Calculated properties

ZnPtHfMg [F-43m] by r2SCAN meta-GGA -> density of states N(E) averaged over approximately E_F ± 0.2 eV 0.426 states/eV per atom, Fermi velocity averaged over the Fermi surface 4.558 10⁵ m/s
Zr2Si2TeSe [P4mm], -2% biaxial strain in the (110) plane by DFT-LDA -> density of states N(E) averaged over approximately E_F ± 0.2 eV 0.136 states/eV per atom
Ge3C [R-3m], on the lattice of Si3C by HSE06 hybrid DFT -> density of states N(E) averaged over approximately E_F ± 0.2 eV 0.094 states/eV per atom
Au2CuAl [P4/mmm], on the lattice of Pt2CuAl by HSEsol -> density of states N(E) averaged over approximately E_F ± 0.2 eV 0.222 states/eV per atom, Fermi velocity averaged over the Fermi surface 13.10 10⁵ m/s
WFePb2O6 [Fm-3m] by AM05 -> density of states N(E) averaged over approximately E_F ± 0.2 eV 0.233 states/eV per atom, DOS spin polarization near E_F -100 %, maximum atom-resolved spin moment 3.683 Bohr magnetons
RuTa2Ti [I4/mmm] by WC -> density of states N(E) averaged over approximately E_F ± 0.2 eV 0.687 states/eV per atom
Sc2GaBP4 [Pm] by LAK -> density of states N(E) averaged over approximately E_F ± 0.2 eV 0.149 states/eV per atom
Cu3MgS2Te2 [R3m] by HSE06 hybrid DFT -> density of states N(E) averaged over approximately E_F ± 0.2 eV 0.459 states/eV per atom
TiIrRhPb [I-4m2] by HSE06 hybrid DFT -> density of states N(E) averaged over approximately E_F ± 0.2 eV 0.086 states/eV per atom, VRH shear modulus G 85.62 GPa, VRH Young's modulus 226.4 GPa, elastic stiffness constant C11 282.3 GPa, elastic stiffness constant C12 181.2 GPa, elastic stiffness constant C13 155.9 GPa
Zn2SrP4 [I4/mmm] by LAK -> density of states N(E) averaged over approximately E_F ± 0.2 eV 0.264 states/eV per atom
Ti4SiC2As [P-6m2] by DFT-LDA -> density of states N(E) averaged over approximately E_F ± 0.2 eV 0.444 states/eV per atom
Pt2NbTaLa [I-4m2] by r2SCAN meta-GGA -> density of states N(E) averaged over approximately E_F ± 0.2 eV 1.221 states/eV per atom